Simulation summary

According to r²SCAN+rVV10, CF₃COOH on θ = 0.25 ML O (fcc hollows, 2×2) on Ir(111) (non-dissociative adsorption, θ = 0.98 nm⁻²) (remark: at best metastable, as a reacted form is lower in r2SCAN+rVV10; a bond of the surface opens) has a net Bader charge on the adsorbate of 0.15 e and a work function change on adsorption of 0.33 eV. According to r²SCAN+rVV10, SiF4 adsorbed on amorphous HfO2 with 6.7 OH per nm² (coverage 0.84 per nm², intact) (remark: one small patch, and a learned potential made the glass) has a net Bader charge on the adsorbate of -0.03 e and a vacuum level shift on adsorption of 0.96 eV. According to rev-vdW-DF2, atomic Co adsorbed on Co/Si-terminated CoSi2(110) has a net Bader charge on the adsorbate of -0.25 e, a work function change on adsorption (one adsorbate per 1.21 nm²) of 0.02 eV and a highest harmonic wavenumber of the adsorbate of 218 cm-1. According to rev-vdW-DF2, H₂ on Si-precovered Mo(321) (16.2 Si/nm²) (supercell area of 1.11 nm²) has a net Bader charge on the adsorbate of -0.02 e, a work function change on adsorption of 0.00 eV and a highest harmonic wavenumber of the adsorbate of 4241 cm-1. According to rev-vdW-DF2, CH3CH2OH adsorbed on Rh(111) precovered with 9.9 CO per nm² (1.01 nm² cell) has a net Bader charge on the adsorbate of 0.16 e, a work function change on adsorption of -0.74 eV and a highest harmonic wavenumber of the adsorbate of 3478 cm-1. At the r²SCAN+rVV10 level, SiHCl₃/H/Si₀.₅Ge₀.₅(100)-(2×1) with 1 ML H, i.e. one H per surface dimer atom (non-dissociative adsorption, θ = 0.82 nm⁻²) (remark: one random arrangement of the alloy) shows a net Bader charge on the adsorbate of -0.02 e and a vacuum level shift on adsorption of 0.18 eV. At the rev-vdW-DF2 level, Co(acac)3 adsorbed on Co/Si-terminated CoSi(100) precovered with 15.4 Si per nm² (1.56 nm² cell, acac: acetylacetonate) (remark: the surface itself rearranges; the layer is metastable) shows a net Bader charge on the adsorbate of -2.96 e, a work function change on adsorption of -1.22 eV and a highest harmonic wavenumber of the adsorbate of 3119 cm-1. According to rev-vdW-DF2, ScCl on the mixed aluminum/scandium-terminated Al₃Sc (111) surface has a net Bader charge on the adsorbate of 0.45 e, a work function change on adsorption (one adsorbate per 1.16 nm²) of -0.44 eV and a highest harmonic wavenumber of the adsorbate of 312 cm-1. At the rev-vdW-DF2 level, SiCl₂OCH₃ on Si-terminated NbSi₂(101̄2) shows a net Bader charge on the adsorbate of -0.66 e, a work function change on adsorption (one adsorbate per 1.53 nm²) of -0.15 eV and a highest harmonic wavenumber of the adsorbate of 3065 cm-1. According to r²SCAN+rVV10, TaCl5 adsorbed on bare Si(100), with buckled dimers (p(2×2)) (coverage 0.85 per nm², intact) (remark: partly dissociated, with a bond stretched by over 18%; at best metastable, as a reacted form is lower in r2SCAN+rVV10) has a net Bader charge on the adsorbate of -0.71 e and a vacuum level shift on adsorption of -0.22 eV. According to r²SCAN+rVV10, the TMCS/Co(0001) adsorption system with a bare substrate surface (non-dissociative adsorption, θ = 1.19 nm⁻²) (remark: at best metastable, as a reacted form is lower in r2SCAN+rVV10) has a net Bader charge on the adsorbate of -0.02 e, a work function change on adsorption of -1.36 eV and a magnitude of the adsorbate's Hirshfeld spin moment of 0.05 μB. According to rev-vdW-DF2, Ti(NH3)Br4 adsorbed on N/Ti-terminated TiN(100) has a net Bader charge on the adsorbate of -0.80 e, a work function change on adsorption (one adsorbate per 1.07 nm²) of 0.24 eV and a highest harmonic wavenumber of the adsorbate of 3466 cm-1. According to r²SCAN+rVV10, TiCl4 adsorbed on bare Ti(0001) (coverage 0.84 per nm², intact) (remark: partly dissociated, with a bond stretched by over 18%; may include a change of the slab's magnetic state; the slab's magnetism is unchecked; the slab's magnetism is probably much exaggerated; at best metastable, as a reacted form is lower in r2SCAN+rVV10; some Bader basins are ill defined) has a net Bader charge on the adsorbate of -2.44 e. According to r²SCAN+rVV10, AlH3(NMe3) adsorbed on bare Cu(111) (non-dissociative adsorption, θ = 1.14 nm⁻²) (remark: at best metastable, as a reacted form is lower in r2SCAN+rVV10) has a net Bader charge on the adsorbate of 0.37 e and a work function change on adsorption of -1.93 eV. According to r²SCAN+rVV10, atomic Cl adsorbed on Ge(111), with one Cl on each top Ge atom (coverage 0.80 per nm²) (remark: a self-trapped state could be lower; the gap nearly closes, so it's sensitive to the cell and method; a bond of the surface opens) has a net Bader charge on the adsorbate of -0.50 e, a vacuum level shift on adsorption of 0.03 eV and a magnitude of the adsorbate's Hirshfeld spin moment of 0.00 μB. According to r²SCAN+rVV10, Mo(NtBu)2(NMe2)2 adsorbed on β-Si3N4(0001) with 6.0 F and 6.0 NH per nm² (non-dissociative adsorption, θ = 0.67 nm⁻²) has a net Bader charge on the adsorbate of 0.05 e and a vacuum level shift on adsorption of -0.06 eV. According to rev-vdW-DF2, CHOH* on Ru(101̄1) (remark: some starts fell apart, so it may be short-lived) has a net Bader charge on the adsorbate of -0.39 e, a work function change on adsorption (one adsorbate per 0.93 nm²) of -0.41 eV and a highest harmonic wavenumber of the adsorbate of 3510 cm-1. According to rev-vdW-DF2, Ta(CH₃C(CH₂)CH₃)I4(ads) on Al₃Ta(110) (Al termination) has a net Bader charge on the adsorbate of -2.51 e, a work function change on adsorption (one adsorbate per 1.4 nm²) of 1.05 eV and a highest harmonic wavenumber of the adsorbate of 3003 cm-1. According to rev-vdW-DF2, Ni(CH₃N(CH₂)CH₂CH₂N(CH₃)CH₃)Cl₂(ads) on NiAl(110) (Al/Ni termination) (remark: some starts fell apart, so it may be short-lived) has a net Bader charge on the adsorbate of -2.18 e, a work function change on adsorption (one adsorbate per 1.64 nm²) of -0.99 eV and a highest harmonic wavenumber of the adsorbate of 3059 cm-1. According to rev-vdW-DF2, Co(CH₃N(CH₂)CH₂CH₂N(CH₃)CH₃)Cl₂(ads) on CoAl(110) (Al/Co termination) has a net Bader charge on the adsorbate of -1.19 e, a work function change on adsorption (one adsorbate per 1.6 nm²) of -1.34 eV and a highest harmonic wavenumber of the adsorbate of 3058 cm-1. At the rev-vdW-DF2 level, MoCl₂ on Si-terminated Mo₅Si₃(110) shows a net Bader charge on the adsorbate of -0.77 e, a work function change on adsorption (one adsorbate per 1.01 nm²) of -0.25 eV and a highest harmonic wavenumber of the adsorbate of 245 cm-1. According to rev-vdW-DF2, CH₃CH(CH₃)O adsorbed on Si-terminated TiSi₂(111) (Strukturbericht C54) has a net Bader charge on the adsorbate of -0.82 e, a work function change on adsorption (one adsorbate per 1.36 nm²) of -0.54 eV and a highest harmonic wavenumber of the adsorbate of 3020 cm-1. According to rev-vdW-DF2, Hf(N(CH3)2)N adsorbed on Hf/N-terminated HfN(100) (remark: the program warned about an electronic state) has a net Bader charge on the adsorbate of -0.64 e, a work function change on adsorption (one adsorbate per 1.03 nm²) of 0.27 eV and a highest harmonic wavenumber of the adsorbate of 3026 cm-1. At the rev-vdW-DF2 level, CH₃NCH₂CHN(CH₂)CH₃ on the mixed nickel/silicon-terminated NiSi (111) surface shows a net Bader charge on the adsorbate of -1.88 e, a work function change on adsorption (one adsorbate per 1.16 nm²) of -1.08 eV and a highest harmonic wavenumber of the adsorbate of 3049 cm-1. According to rev-vdW-DF2, CH₂CC on the mixed aluminum/iridium-terminated IrAl (110) surface has a net Bader charge on the adsorbate of -1.06 e, a work function change on adsorption (one adsorbate per 1.02 nm²) of -0.41 eV and a highest harmonic wavenumber of the adsorbate of 3092 cm-1. At the r²SCAN+rVV10 level, adsorbed CH₃ on a fluorinated α-Al₂O₃ (0001) surface carrying 15.3 bridging F atoms per nm² (non-dissociative adsorption, θ = 0.73 nm⁻²) shows a net Bader charge on the adsorbate of 0.02 e, a vacuum level shift on adsorption of -0.02 eV and a magnitude of the adsorbate's Hirshfeld spin moment of 0.95 μB. At the r²SCAN+rVV10 level, MoO2Cl2 adsorbed on bare α-MoO3(010) (coverage 0.77 per nm², intact) shows a net Bader charge on the adsorbate of 0.03 e and a vacuum level shift on adsorption of 0.02 eV. At the r²SCAN+rVV10 level, Si(OEt)4 adsorbed on bare W(110) (coverage 0.88 per nm², intact) (remark: partly dissociated, with a bond stretched by over 18%; at best metastable, as a reacted form is lower in r2SCAN+rVV10) shows a net Bader charge on the adsorbate of -0.99 e and a work function change on adsorption of -1.62 eV. At the r²SCAN+rVV10 level, O₃/fluorinated rutile-TiO₂(110) (F_t 5.2 nm⁻², F_br 5.2 nm⁻²) (non-dissociative adsorption, θ = 0.87 nm⁻²) (remark: the surface is metastable, as it has a lower form) shows a net Bader charge on the adsorbate of 0.01 e and a vacuum level shift on adsorption of -0.20 eV. At the r²SCAN+rVV10 level, adsorbed H₂O on hydroxylated hexagonal-phase La₂O₃(0001) with a hydroxyl density of 10.0 OH nm⁻² (non-dissociative adsorption, θ = 0.83 nm⁻²) (remark: one of several forms of this termination; the surface is metastable, as it has a lower form) shows a net Bader charge on the adsorbate of -0.06 e and a vacuum level shift on adsorption of -0.06 eV. At the r²SCAN+rVV10 level, atomic H adsorbed on α-cristobalite SiO2(101) with 4.9 Si-H per nm² (surface concentration 0.61E14 cm-2) (remark: at best metastable, as a reacted form is lower in r2SCAN+rVV10) shows a net Bader charge on the adsorbate of 0.01 e, a vacuum level shift on adsorption of 0.01 eV and a magnitude of the adsorbate's Hirshfeld spin moment of 0.88 μB. According to rev-vdW-DF2, cyclo[CCCHCHCH] adsorbed on Si-terminated ZrSi2(021) (axes c < a < b) has a net Bader charge on the adsorbate of -1.81 e, a work function change on adsorption (one adsorbate per 0.92 nm²) of -0.37 eV and a highest harmonic wavenumber of the adsorbate of 3127 cm-1.